{"formula": "W₃HfS₄O₄", "sg": "Cmmm, #65", "xc": "DFT-LDA", "density of states within about 0.4 eV of the Fermi level [states/eV per atom]": 0.411}
{"formula": "SbNb₂BiO₁₀", "sg": "Pm, #6", "xc": "r2SCAN meta-GGA", "remark": "doubtful", "density of states within about 0.4 eV of the Fermi level [states/eV per atom]": 0.153}
{"formula": "CuMg₂", "sg": "P6₂22, #180", "case": "+2% uniaxial strain along [1-100]", "xc": "DFT (PBE)", "density of states within about 0.4 eV of the Fermi level [states/eV per atom]": 0.319}
{"formula": "Ni₆CoIrSi₈", "sg": "Pm, #6", "xc": "DFT (PBE)", "density of states within about 0.4 eV of the Fermi level [states/eV per atom]": 0.288}
{"formula": "RhRu₅", "sg": "Pmm2, #25", "case": "+4.5% uniaxial strain along [100]", "xc": "DFT (PBEsol)", "density of states within about 0.4 eV of the Fermi level [states/eV per atom]": 0.955}
{"formula": "Ga₄CuAu", "sg": "Pmn2₁, #31", "case": "on the lattice of AuAgGa4", "xc": "DFT (PBEsol)", "remark": "doubtful: the average over energy may be far from the value at the Fermi level itself, and can even change the other way", "density of states within about 0.4 eV of the Fermi level [states/eV per atom]": 0.341}
{"formula": "NbWHf₂O₈", "sg": "Cmmm, #65", "xc": "DFT-LDA", "density of states within about 0.4 eV of the Fermi level [states/eV per atom]": 0.513}
{"formula": "CuAl5", "sg": "Pmmn", "case": "at 4.5 GPa", "xc": "DFT (PBEsol)", "density of states within about 0.4 eV of the Fermi level [states/eV per atom]": 0.384}